binding of F⁻ to [FeF₄(H₂O)₂]⁻ in water to give [FeF₅(H₂O)]²⁻ and H₂O | PBE0-D3(BJ)/SMD//B3LYP-D4 with no outer waters (remark: the same calculation in ωB97M-V/SMD missed its lab check; the method's mean absolute error on like measurements is 8.8 log units) | log10 K_assoc at T = 25 °C: 9.3
amorphous In-Zn oxide (In:Zn = 2:1), O atom (bonded to 3 In and 1 Zn at 2.09 to 2.22 Å), defect-free, quenched sample 2 | HSE06 on r2SCAN geometries (remark: such values missed their lab check; a learned potential made the glass) | ¹⁷O C_Q: 1.38 MHz
•N≡Ga2Al center near the Si₃N₄ interface with polar Al₀.₂₅Ga₀.₇₅N surfaces, 0.9 Å into the Al0.25Ga0.75N from interface 2, the N face, (000-1), of Al0.25Ga0.75N against Si3N4, total charge 0, reaction: N• + H2 → N-H + H | r2SCAN+rVV10 + transition-state theory with a kT/h prefactor (remark: one path at one site in one model; the released atom ends up bonded, not free; not checked against measurements) | log10 of the zero-point-energy-corrected forward reaction frequency in Hz (s⁻¹) at 125 °C: 10.7 | log10 of the zero-point-energy-corrected forward reaction frequency in Hz (s⁻¹) at 400 °C: 11.9 | zero-point-corrected log10 of the reverse reaction rate in s⁻¹ at 125 °C: 5.0 | zero-point-corrected log10 of the reverse reaction rate in s⁻¹ at 400 °C: 8.5
reaction Ru(cymene)* + O* → Ru* + cyclo[C(CH(CH3)2)CHCHC(CH3)(O)CHCH]* on Ru(10-15), cymene: p-cymene | rev-vdW-DF2 (remark: this method puts whole depositions too far uphill) | ΔrE for separately adsorbed species: 1.56 eV
the transition state of the gas-phase ligand exchange Cu(iPr-amd) + SiH3N(CH3)2 → Cu(N(CH3)2) + SiH3N(C(CH3)(NCH(CH3)2))(CH(CH3)2), singlet path, step 1 of 2; iPr-amd: N,N'-diisopropylacetamidinate | ωB97X-D3(BJ) | scissile Cu–N bond distance: 1.87 Å | Mayer bond order of the reaction's scissile Cu–N bond: 0.72 | scissile Si–N bond distance: 1.85 Å | Mayer bond order of the reaction's scissile Si–N bond: 0.77 | r_Cu–N (bond formed during the reaction): 1.95 Å | Mayer bond order of the new Cu–N bond made by the reaction: 0.56
Σ37 (743)[-111] symmetric tilt grain boundary in bcc Nb | r2SCAN (remark: may depend on the cell's size) | d_min(Nb-Nb): 2.56 Å
4H-silicon carbide (space group P6₃mc, No. 186), O_{C}–As_{Si}, 4H polytype, charge +2, spin 1/2, on the hexagonal site of C and the quasi-cubic site of Si, about Cs symmetry, nucleus: C with 4 Si at 1.87 to 1.89 Å, 4.64 Å from the atom with the most spin | HSE06 | principal ¹³C hyperfine coupling constant of smallest magnitude: 9.71 MHz | middle principal component of the carbon-13 HFC tensor (ordered by magnitude): 9.85 MHz | largest-magnitude principal value of the ¹³C hyperfine tensor: 16.9 MHz | core-polarization contribution to the ¹³C isotropic hyperfine coupling constant: -2.34 MHz
the gas-phase silylation TiBr4 + Si2H6 → Ti(SiH3)Br3 + SiH3Br | ωB97X-D3(BJ) | distance between the newly bonded Ti and Si atoms in the first product: 2.50 Å | Ti–Si Mayer bond order in the first product (new bond): 0.96 | Hirshfeld charge q(Ti) in the first product: 0.27 e | distance between the newly bonded Si and Br atoms in the second product: 2.21 Å | Mayer bond index for the Si-Br bond formed in the second product: 1.13 | Hirshfeld charge on Si in the second product: 0.31 e
pristine (010) facet of Pnma NiSi (smallest lattice constant b), C atom (bonded to 3 F and C; one of 2 alike) of intact adsorbed hexafluoroacetylacetone (enol), coverage 0.89 per nm² | r2SCAN ΔSCF on r2SCAN+rVV10 geometries (remark: not checked against measurements; the thin slab distorts; the surface is metastable, as it has a lower form) | core-level C 1s binding-energy shift (relative to C bonded to 3 F and C in gaseous Hhfac, 1.32, 1.34, 1.35 and 1.54 Å from its heavy neighbours, after adding the adsorbate-free surface's work function): -2.17 eV | initial-state part of the C 1s shift (relative to C bonded to 3 F and C in gaseous Hhfac, 1.32, 1.34, 1.35 and 1.54 Å from its heavy neighbours, after adding the adsorbate-free surface's work function): -0.08 eV | final-state (screening) part of the C 1s shift (relative to C bonded to 3 F and C in gaseous Hhfac, 1.32, 1.34, 1.35 and 1.54 Å from its heavy neighbours, after adding the adsorbate-free surface's work function): -2.09 eV
Ge(100)-p(2×2) + 12.5 O/nm², adsorbed on the bare buckled-dimer surface, 1.28 nm² cell | HSE06//r2SCAN+rVV10 (remark: a rebuilt layer, which a real surface needn't reach; r2SCAN+rVV10 missed its lab check on level shifts) | valence band maximum of the slab relative to vacuum: -5.33 eV | absolute conduction band edge energy of the slab (vacuum scale): -3.54 eV
bare monoclinic ZrO2(-111), ordered monolayer of the phosphonic acid C2H7O3P (R-PO(OH)2 → RPO3H* + H*, R = ethyl, H* on a surface anion), 2.25 molecules per nm², 1 per cell | BEEF-vdW on rev-vdW-DF2 geometries (remark: this kind of calculation missed its lab check; such changes were mostly too negative; protons moved, so the layer isn't quite the equation's product) | work function change upon coating (vacuum level shift, no band bending): -1.07 eV
Si(100)-(2×1), with one Cl on each dimer atom, surface Cl atom (bonded to Si, and to Hf of the adsorbate; 0.1 Å below the adsorbate-free surface's top heavy atom; one of 2 alike) beside intact adsorbed HfF4, coverage 0.85 per nm² | HSE06 ΔSCF on r2SCAN+rVV10 geometries (remark: its lab check passed, but had no case like this; at best metastable, as a reacted form is lower) | binding energy Eb of the chlorine 2p3/2 level with respect to the vacuum level of the surface without adsorbates (calibrated to one measured line): 205.05 eV
surface reaction Ta(CH₃)Cl₄_ads + H_ads → TaCl₄_ads + CH₄_ads on Al-terminated Al₃Ta(110) | RPBE//rev-vdW-DF2 (remark: a lower minimum lies just before the saddle) | ETS − EIS, with the reactants adsorbed separately as the initial state: 0.49 eV
GaN (gallium nitride), Li_{Ga} | HSE06 | no-phonon line energy for electron trapping by the defect in charge state -1: 2.14 eV | Franck-Condon shift dFC for capture of an electron by a center of charge -1: 0.65 eV | average phonon energy for electron capture in charge state -1: 56 meV | S (Huang–Rhys, lower bound) for e⁻ capture at q = -1: 11.6 | classical barrier for nonradiative electron capture in the -1 charge state: 0.85 eV | photoluminescence peak energy for radiative recombination of a conduction-band electron with the defect in charge state -1: 1.49 eV
NHNH* → 2 NH* on Mo(110) | harmonic transition-state theory on RPBE//rev-vdW-DF2 | log10 of the forward rate constant in s⁻¹ at 200 °C: 11.4 | log10 of the forward rate constant in s⁻¹ at 300 °C: 11.8 | log10 of the forward rate constant in s⁻¹ at 400 °C: 12.1 | log10(k_rev/s⁻¹) at 300 °C, per site at unit coverages: -10.2 | log10 γ at 300 °C, γ = reaction probability per gas-surface collision: 0.0
Mo3Si (space group Pm-3n), off-center N on Si's site | PBEsol (remark: not checked against measurements) | formation energy relative to the most stable N site in the extreme Mo-rich limit, where a native defect has zero formation energy: 0.00 eV | formation energy relative to the most stable N site in the extreme Si-rich limit, where a native defect has zero formation energy: 2.66 eV | formation energy relative to the most stable N site, at the midpoint of the chemical potential range: 1.20 eV
am-In₂O₃, O atom (bonded to 3 In at 2.11 to 2.14 Å), defect-free, quenched sample 2 | r2SCAN with semicore states (remark: such values missed their lab check; a learned potential made the glass) | ¹⁷O C_Q: 5.00 MHz
one In atom on free-standing pristine monolayer 1T-ZrS2 | r2SCAN+rVV10 (remark: not checked against measurements; may not be converged) | energy barrier for passing through the monolayer from the landing site: 5.21 eV
the reaction H2O* + Br* → HBr* + OH* on Si-terminated hexagonal MoSi2(10-11) | harmonic transition-state theory on optB88-vdW//rev-vdW-DF2 (remark: the same calculation in rev-vdW-DF2 missed its lab check on barriers) | log10(k_rev/s⁻¹) at 300 °C, per site at unit coverages: 10.4
amorphous Al₂O₃ surface with 7.2 OH groups per nm², band of the bend of OH bonded to three Al (the higher in wavenumber of 2 such; one mode per cell), 1.1 nm² cell | rev-vdW-DF2 (remark: such values missed their lab check in r2SCAN+rVV10; one small patch, and a learned potential made the glass) | band position (harmonic approximation): 1366 cm^-1
InGaZnO₄ (IGZO) (space group P2/m, No. 10), Pt_{Ga}, Ga and Zn ordered in rows, charge 0, spin 1/2, about Cs symmetry | PBEsol on HSE06 geometries | spin population summed over all Ga atoms: 0.01 electrons | spin population summed over all In atoms: 0.01 electrons | spin population summed over all O atoms: 0.41 electrons | spin population summed over all Pt atoms: 0.51 electrons | spin population summed over all Zn atoms: 0.06 electrons
ionization of the monoanion [AsO₂(HO₂)(OH)]⁻ to the dianion [AsO₃(HO₂)]²⁻ and H⁺ in aqueous media, ligand, in any protonation state: peroxide | r2SCAN-D4/SMD//B3LYP-D4 with no outer waters and a literature proton hydration energy (remark: the same calculation in ωB97M-V/SMD missed its lab check; the method's mean absolute error on like measurements is 4.0 log units) | −log Ka at 25 °C: 12.5
amorphous Ga-Zn oxide (Ga:Zn = 1:1), Ga atom (bonded to 4 O; 3.68 Å from the defect) at an O vacancy (charge 0; the missing O was bonded to 1 Ga and 2 Zn; nearest metals Ga at 1.4 Å, Zn at 1.6 Å, Zn at 2.2 Å, Ga at 3.1 Å and Ga at 3.5 Å) | HSE06 on r2SCAN geometries (remark: such values missed their lab check; a learned potential made the glass) | ⁷¹Ga quadrupolar coupling constant C_Q: -23.9 MHz
PtAl₂ (platinum dialuminide) (space group Fm3̄m, No. 225), Pt_{Al} | r2SCAN + dilute-defect thermodynamics (remark: not checked against measurements) | effective E_f of the defect in stoichiometric material at low T: 2.59 eV
amorphous In-Ga-Zn oxide (In:Ga:Zn = 1:3:2), O atom (bonded to 2 In, 1 Ga and 1 Zn; to 2 In and 1 Ga without the defect; 2.58 Å from the defect) at interstitial H (charge -1; as H on metal; nearest metals Zn at 1.6 Å, Ga at 2.2 Å, Zn at 2.7 Å, Ga at 2.9 Å and In at 3.0 Å) | HSE06 on r2SCAN geometries (remark: such values missed their lab check; a learned potential made the glass; usually not the lowest form at this charge) | ¹⁷O C_Q: 3.13 MHz
NF3 adsorbed on bare bixbyite Y2O3(111), coverage 0.52 per nm², intact | rev-vdW-DF2//r2SCAN+rVV10 (remark: not checked against measurements; at best metastable, as a reacted form is lower in r2SCAN+rVV10) | E_slab+ads − E_slab − E_ads,free: -0.37 eV
protonolysis reaction SiH₂Cl₂(g) + HN(CH₃)₂(g) → SiH₂ClN(CH₃)₂(g) + HCl(g) | transition-state theory with Eckart tunneling on r2SCAN-D4//ωB97X-D3(BJ) (remark: the same calculation in ωB97M-V missed its lab check on rates) | log10 of the high-pressure-limit rate constant (cm³ molecule⁻¹ s⁻¹) at 100 °C: -14.1 | log10 of the high-pressure-limit rate constant (cm³ molecule⁻¹ s⁻¹) at 200 °C: -14.1 | log10 of the high-pressure-limit rate constant (cm³ molecule⁻¹ s⁻¹) at 300 °C: -14.1 | log10 of the high-pressure-limit rate constant (cm³ molecule⁻¹ s⁻¹) at 400 °C: -14.1
Cu₂O(100) with 5.6×10¹⁴ cm⁻² bridging OH (copper native oxide model), reaction EtOH → OEt* + H* (by O-H scission; EtOH = ethanol), 1.43 nm² cell | r2SCAN+rVV10 (remark: this method missed its lab check on barriers) | activation barrier relative to the adsorbed state: 0.67 eV | transition-state energy referenced to the reactants at infinite separation: -0.11 eV
ZnO(0001) (wurtzite, hydroxylated, 5.6 bridging OH/nm²), surface Zn atom (bonded to 4 O; 1.3 Å below the adsorbate-free surface's top heavy atom; one of 2 alike) beside reacted EtOH (split into C2H5O (on Zn) and H (on O)), coverage 0.92 per nm² | r2SCAN ΔSCF on r2SCAN+rVV10 geometries (remark: the slab has an unscreened polarization field; other products may be lower) | final-state contribution to the Zn 2p3/2 core-level shift relative to the substrate peak: 0.20 eV
bare RuAl(110), C atom (in C8H12Pt; bonded to 2 H and Pt, and to Ru of the surface) of reacted Pt(MeCp)Me3 (split into C8H12Pt (on Al and Ru), CH3 (on Al and Ru) and H (on Ru)), coverage 1.00 per nm² | PBEsol ΔSCF on r2SCAN+rVV10 geometries (remark: its lab check passed, but had no case like this; other products may be lower) | C 1s core-level binding energy relative to EF (calibrated against one experimental peak): 283.55 eV
aqueous Si(OSiH₃)₂(OH)-OH + HF + H₃O⁺ reaction (Si–O cleavage, SiO₂ cluster model), 3 further explicit waters, etchant at 1 mol/L, its parts already together, associative path | ωB97M-V/C-PCM//B3LYP-D4 (remark: this method missed its lab check) | Gibbs free energy of the reactant complex relative to the separated reactants at 25 °C: 24.5 kJ/mol | activation free energy ΔG‡ from the isolated reactants to TS1 at 25 °C (H transfer with formation of the Si-F bond): 78.1 kJ/mol | G(first intermediate, adduct) − G(separated reactants) at 25 °C: 55.2 kJ/mol | Gibbs energy ΔG of the 2nd intermediate (addition complex) relative to the infinitely separated reactants at 25 °C: 39.3 kJ/mol | Int3 adduct free energy vs. free reactants (25 °C): 32.4 kJ/mol | free energy of the adduct INT4 relative to the isolated reactants at 25 °C: 23.0 kJ/mol
Cu(dmap)2 adsorbed on Al-terminated θ-CuAl2(001) precovered with 1.1 dmap per nm², 1.83 nm² cell, dmap: 1-dimethylamino-2-propoxide | optB88-vdW//rev-vdW-DF2 (remark: the same calculation in rev-vdW-DF2 missed its lab check on clean surfaces; the surface itself rearranges) | chemisorption or physisorption energy (negative if bound): -4.67 eV | change in adsorption energy relative to the clean surface (positive = weaker binding): 0.17 eV